Calculated properties

With PBEsol, we obtain for the neutral Li$_{\mathrm{i}}$ defect in B$_4$NP$_3$ (Pmm2, no. 25) (supercell of 32 atoms) (remark: doubtful) a total spin moment per cell of 0.004 μB and a maximum atom-resolved spin moment of 0.000 μB. Calculations on a neutral Ti vacancy in TiSiO4 (F-43m) (24-atom cell) with LDA yield a total spin moment per cell of 4 μB and a maximum atom-resolved spin moment of 0.648 μB. With revPBE, we obtain for the neutral N$_{\mathrm{i}}$ defect in layered hexagonal aluminum nitride (supercell of 48 atoms) a total spin moment per cell of 1 μB and a maximum atom-resolved spin moment of 0.306 μB. With PBEsol, we obtain for Sb substituting for S in CdBe3SSe3 (R3m) (1 in 4) (remark: doubtful) a total spin moment per cell of 0.490 μB and a maximum atom-resolved spin moment of 0.068 μB. Calculations on the C$_{\mathrm{N}}$ defect (site 2 of 4) in Ge$_2$TiSiN$_4$O$_2$ (P1, no. 1) (doped with 12.5% carbon) with PBEsol yield a total spin moment per cell of 0.999 μB and a maximum atom-resolved spin moment of 0.355 μB. Calculations on the As$_{\mathrm{Se}}$ defect in ordered MgSe$_{0.25}$Te$_{0.75}$ (P$\bar{4}$m2, no. 115) (sublattice concentration 1/4) with r2SCAN yield a total spin moment per cell of 1 μB and a maximum atom-resolved spin moment of 0.328 μB. With PBEsol, we obtain for the B$_{\mathrm{Si}}$ defect (site 2 of 2) in ordered Sn$_{0.25}$Ge$_{0.25}$Si$_{0.5}$O$_2$ (P1, no. 1) (sublattice concentration 1/4) a total spin moment per cell of 1 μB and a maximum atom-resolved spin moment of 0.342 μB. With PW91, we obtain for Pb substituting for Li (3-fold site) in Li2HfWO6 (R3) (1 in 8) (remark: doubtful) a total spin moment per cell of 0.152 μB and a maximum atom-resolved spin moment of 0.035 μB.